First-principles data

r2SCAN gives Zr2Ta3Fe [P6_3/mmc, no. 194] a reflectance (450 nm) of 52 %, a reflectance (550 nm) of 59 %, a reflectance (633 nm) of 61 % and a reflectance (650 nm) of 62 %.
r2SCAN predicts that Au2P3 [C2/m, no. 12] has a reflectance (450 nm) of 45 %, a reflectance (550 nm) of 45 %, a reflectance (633 nm) of 44 % and a reflectance (650 nm) of 44 %.
r2SCAN gives CoPd2Pt [P4/mmm, no. 123] a reflectance (450 nm) of 66 %, a reflectance (550 nm) of 70 %, a reflectance (633 nm) of 72 % and a reflectance (650 nm) of 72 %.
r2SCAN gives La3CO2 [P-3m1, no. 164] a reflectance (450 nm) of 17 %, a reflectance (550 nm) of 20 %, a reflectance (633 nm) of 20 % and a reflectance (650 nm) of 19 %.
r2SCAN gives MgNiIrIn [F-43m, no. 216] a reflectance (450 nm) of 49 %, a reflectance (550 nm) of 57 %, a reflectance (633 nm) of 59 % and a reflectance (650 nm) of 60 %.
r2SCAN gives Ca2RhAl3 [R-3m, no. 166] a reflectance (450 nm) of 49 %, a reflectance (550 nm) of 57 %, a reflectance (633 nm) of 59 % and a reflectance (650 nm) of 59 %.
r2SCAN predicts that ScMgPdPt [F-43m] has a reflectance (450 nm) of 35 %, a reflectance (550 nm) of 57 %, a reflectance (633 nm) of 68 % and a reflectance (650 nm) of 69 %.
r2SCAN gives NiS [P6_3/m, no. 176] a reflectance (450 nm) of 55 %, a reflectance (550 nm) of 61 %, a reflectance (633 nm) of 60 % and a reflectance (650 nm) of 59 %.
r2SCAN predicts that MnAuAl2 [P4/mmm, no. 123] has a reflectance (450 nm) of 45 %, a reflectance (550 nm) of 56 %, a reflectance (633 nm) of 56 % and a reflectance (650 nm) of 57 %.
r2SCAN predicts that Mo4Co3 [P6/mmm] has a reflectance (450 nm) of 59 %, a reflectance (550 nm) of 63 %, a reflectance (633 nm) of 67 % and a reflectance (650 nm) of 67 %.
r2SCAN gives Ba3InTe2O9 [P-3m1, no. 164] a reflectance (450 nm) of 12 %, a reflectance (550 nm) of 22 %, a reflectance (633 nm) of 19 % and a reflectance (650 nm) of 19 %.
r2SCAN predicts that V4IrGaC2 [P-6m2, no. 187] has a reflectance (450 nm) of 58 %, a reflectance (550 nm) of 62 %, a reflectance (633 nm) of 63 % and a reflectance (650 nm) of 63 %.